{"compound": "MoNb3S8", "space_group": "No. 160", "method": "PBE+D3(BJ)", "lattice constant a [Å]": 6.535, "lattice constant c [Å]": 17.57, "density [g/cm³]": 4.839, "mean distance to the nearest neighbour [Å]": 2.432, "mean spacing of the layers [Å]": 5.857}
{"compound": "WSSe", "system": "two-dimensional structure", "method": "PBE", "remark": "doubtful", "ionization energy [eV]": 5.09}
{"compound": "HgTe", "system": "thin (110)-oriented layer, film thickness ~12 Å", "method": "PBE", "computed band gap [eV]": 0.46}
{"compound": "AuKCl4", "space_group": "No. 140", "method": "LDA", "computed smallest direct gap [eV]": 1.369}
{"compound": "MoW3Si8", "space_group": "No. 71", "system": "(010) slab, 3.9 Å thick layer", "method": "PBE", "density of states within about 0.2 eV of the Fermi level [states/eV per atom]": 1.090}
{"compound": "Ga5PAs4", "space_group": "R3m", "method": "LDA", "remark": "doubtful: it includes the strain energy of another functional's geometry", "energy of formation [eV/atom]": -0.32}
{"compound": "Al2GaSb3", "space_group": "No. 156", "system": "neutral antisite antimony on the gallium sublattice (Sb_Ga), 24-atom supercell, referenced to the pure elements", "method": "PET-OMat-S (machine-learned potential)", "defect formation energy [eV]": 1.54}
{"compound": "alpha-HAlO2", "system": "(010) slab, 4.3 Å thick layer", "method": "PBEsol", "electron affinity [eV]": 4.66}